DFT results

time-dependent LDA gives the V-Mo compound VMo7 (No. 229) a main EELS peak energy (TDDFT) of 24.6 eV. time-dependent LDA gives LiP3S2 (No. 164) a main EELS peak energy (TDDFT) of 20.7 eV. time-dependent LDA predicts that PtBe5 (F-43m) has a main EELS peak energy (TDDFT) of 22.2 eV. time-dependent LDA gives the Rh-Ir compound RhIr (No. 123) a main EELS peak energy (TDDFT) of 33.1 eV. time-dependent LDA predicts that Zr2Os5IrB (I4mm) has a main EELS peak energy (TDDFT) of 27.3 eV. time-dependent LDA predicts that MoRu2B5 (P-6m2) has a main EELS peak energy (TDDFT) of 26.7 eV. time-dependent LDA predicts that Li2ThBr6 (P-31m) has a main EELS peak energy (TDDFT) of 18.5 eV. time-dependent LDA gives boron thiophosphate (BPS4) (No. 23) a main EELS peak energy (TDDFT) of 19.9 eV. time-dependent LDA predicts that ThRh2B2C (No. 139) has a main EELS peak energy (TDDFT) of 30.1 eV. time-dependent LDA gives the lutetium osmium boride LuOs3B2 (No. 191) a main EELS peak energy (TDDFT) of 24.1 eV. time-dependent LDA predicts that the rubidium chromium chloride Rb2CrCl6 (No. 139) has a main EELS peak energy (TDDFT) of 23.3 eV. time-dependent LDA gives Ta4AlC5 (I4/m) a main EELS peak energy (TDDFT) of 24.5 eV. time-dependent r2SCAN gives the lanthanum rhodium boride LaRh3B (No. 221) a main EELS peak energy (TDDFT) of 29.7 eV. time-dependent LDA gives the Li-Pt compound LiPt2 (No. 227) a main EELS peak energy (TDDFT) of 24.9 eV. time-dependent LDA predicts that 3C-carborundum (No. 216) has a main EELS peak energy (TDDFT) of 22.4 eV. time-dependent r2SCAN predicts that the K-Li-Ca-Au compound K2LiCaAu (No. 129) has a main EELS peak energy (TDDFT) of 3.8 eV.